First-principles data

Crystal  Space group  Theory  Remark  Mixing energy relative to WReSSe3 and WReTeSe3 in the Pmn21 structure [meV/atom]
monoclinic W2Re2TeSSe6  Pm  SCAN  doubtful: it includes the strain energy of another functional's geometry  1.318